Calculated properties

Task: estimate the DFT (PBEsol) result for LaY4Ga5 in No. 123.
Answer: volume per atom 23 A^3/atom

Q: What does rev-vdW-DF2+U give for C10H24Cu2N4O8 in No. 2 (under 0.5 GPa) (remark: not the ground state)?
A: The largest local spin magnetic moment μ_spin is 0.607 μ_B.

Q: What does DFT (PBEsol) give for Fe4GaAl5 in No. 123 (ferromagnetic configuration)?
A: The E_f is -0.3 eV atom⁻¹.

Task: estimate the r2SCAN meta-GGA result for PbTiO3 in No. 38.
Answer: hole effective mass (harmonic mean over directions) 0.495 mₑ

Q: What does HSE06 hybrid DFT give for NiIrCu6 in No. 123 (remark: doubtful: it includes the strain energy of another functional's geometry)?
A: The E_f is 0.1 eV atom⁻¹.

Q: What does DFT (PBEsol) give for tetragonal Ca3Mn2O7 (remark: not the ground state)?
A: The E_f is -2.5 eV atom⁻¹.

Q: What does MACE-MPA-0 (machine-learned potential) give for BaSrYFeO6 in No. 216 (remark: without LO-TO splitting)?
A: The highest Γ-point phonon frequency is 598 1/cm.

Task: estimate the DFT (PBEsol) result for In4NPAs2 in No. 115.
Answer: Hill shear modulus 28.81 GPa, Young's modulus E in the Hill approximation 76.04 GPa, elastic stiffness coefficient c11 117.3 GPa, elastic stiffness coefficient c12 40.71 GPa, elastic stiffness coefficient c13 56.77 GPa and elastic stiffness coefficient c33 90.92 GPa

Task: estimate the optB88-vdW result for MnFe2Pt2Ni5 in No. 99 (remark: doubtful: it includes the strain energy of another functional's geometry).
Answer: E_f 0.0 eV atom⁻¹

Task: estimate the r2SCAN meta-GGA result for K4SnPb3Br12 in No. 87.
Answer: E_f -1.5 eV atom⁻¹

Task: estimate the DFT (PBEsol) result for anatase (TiO2) (ε_biax = -1% in the (001) plane).
Answer: unit cell dimension a 3.736 Å, cell parameter along the c axis 9.718 Å, density 3.912 g/cc, mean nearest-neighbour (NN) spacing 1.917 Å, shortest Ti–X distance (X in the first shell) 1.917 Å and maximum first-shell Ti–neighbour separation r_max 1.996 Å
In experiments on unstrained TiO2 (anatase, I41/amd), a = 3.785, c = 9.514 Å and the density is 3.9 g/cm³.

Task: estimate the DFT (PBEsol) result for HfPtS4 in No. 109 (remark: without LO-TO splitting).
Answer: highest Γ-point phonon frequency 430 1/cm

Q: What does r2SCAN meta-GGA give for SrCd4Ge3 in P4/mmm?
A: The density of states within about 0.2 eV of the Fermi energy is 0.200 states/eV per atom, the Hill shear modulus is 20.27 GPa, the Young's modulus E in the Hill approximation is 54.11 GPa, the elastic stiffness coefficient c11 is 75.92 GPa, the elastic stiffness coefficient c12 is 42.89 GPa and the elastic stiffness coefficient c13 is 44.18 GPa.

Task: estimate the TASK result for HfTiP in No. 189.
Answer: theoretical bandgap energy 0.0 eV

Q: What does HSE03 give for Y2W in I4/mmm (at 4 GPa)?
A: The density of states within about 0.2 eV of the Fermi energy is 1.328 states/eV per atom and the mean Fermi speed is 3.581 10⁵ m/s.

Task: estimate the r2SCAN meta-GGA result for Sc2HfNiCu2Al3 in No. 8.
Answer: density 6.138 g/cc, mean nearest-neighbour (NN) spacing 2.573 Å, unit cell dimension a 13.79 Å, b 7.022 Å, cell parameter along the c axis 6.901 Å and conventional unit cell angle β 119.9 degrees

Q: What does MACE-MPA-0 (machine-learned potential) give for Pt2NiAgAl8 in P2/m?
A: The E_f is -0.4 eV atom⁻¹.

Q: What does evGW0@PBEsol give for C2Cl4N3P in Cmcm (at 4 GPa)?
A: The theoretical bandgap energy is 5.7 eV.

Q: What does SevenNet-0 (machine-learned potential) give for CaNi5 in P6/mmm?
A: The E_f is -0.1 eV atom⁻¹.

Task: estimate the AM05 result for Sn3Ge3Se5Te in No. 99.
Answer: volume per atom 25 A^3/atom

Q: What does PBEsol+DMFT give for LaPd4Al in No. 65?
A: The long-time d-shell moment in the paramagnet (maximum over sites) is 0.007 μ_B, the maximum instantaneous local moment of a d shell is 0.696 μ_B and the ratio of the quasiparticle effective mass to the band mass is 1.014.

Task: estimate the PET-MAD-S 1.6 (machine-learned potential) result for Pd2Ga in No. 140.
Answer: elastic stiffness coefficient c44 31.07 GPa, Poisson's ratio (Hill) 0.383, polycrystalline longitudinal sound velocity 4.192 km/s, S-wave velocity of the polycrystalline material 1.823 km/s and Debye temperature derived from elastic moduli 248.8 K

Q: What does GAM give for Cs2Na2ZrSe4 in No. 21?
A: The volume per atom is 40 A^3/atom.

Q: What does DFT (PBEsol) give for RhCu2 in No. 63?
A: The density of states within about 0.2 eV of the Fermi energy is 1.075 states/eV per atom, the Hill shear modulus is 61.27 GPa, the Young's modulus E in the Hill approximation is 166.8 GPa, the Poisson's ratio (Hill) is 0.361, the polycrystalline longitudinal sound velocity is 5.200 km/s and the S-wave velocity of the polycrystalline material is 2.426 km/s.